DFT results

1. CuTcO$_{4}$ in I4$_{1}$/a, No. 88: r²SCAN+U bulk modulus 33 GPa
2. K$_{3}$Mg$_{3}$H$_{2}$F$_{7}$ in P4/mmm, No. 123: HSE06 theoretical E$_{gap}$ 5.2 eV
3. Zn$_{3}$Si$_{5}$N$_{8}$ in P1, No. 1: HSE06 theoretical E$_{gap}$ 2.2 eV
4. La$_{15}$AgCu$_{16}$O$_{48}$ in I4/mmm, No. 139: r²SCAN+U bulk modulus 173 GPa
5. MgBe$_{3}$Te$_{4}$ in Pmn2$_{1}$, No. 31: HSE06 volume per atom 25 Å^3/atom
6. ordered Mg$_{0.5}$Cd$_{0.5}$As$_{2}$ in F222, No. 22: DD-r²SCANH with spin-orbit coupling theoretical E$_{gap}$ 1.6 eV
7. K4HgCdTe2 in R-3m, (02-21) surface: r²SCAN+rVV10 surface formation energy 0.3 J/m²
8. ScInP$_{2}$ in P3m1, No. 156, neutral In vacancy: r²SCAN+rVV10 change in total cell magnetization due to one vacancy 0.00 μ_B
9. Fe$_{6}$GaSb$_{3}$ in P6$_{3}$/m, No. 176: r2SCAN largest atomic magnetic moment 2.84 μ_B, saturation magnetization 1.12 T, absolute spin polarisation at the Fermi level 12 %, ferromagnetic stabilization energy relative to the lowest competing magnetic order 63 meV per magnetic atom
10. K6Li16Au7 in Fm-3m: r2SCAN theoretical E$_{gap}$ 0.0 eV
11. La$_{2}$Ni$_{2}$O$_{5}$ in C2/c, No. 15: r²SCAN+U shear modulus 41 GPa, elastic modulus 111 GPa
12. Zr$_{5}$In$_{7}$Al$_{5}$Sn$_{3}$(051) in F222, No. 22: LDA work function 4.3 eV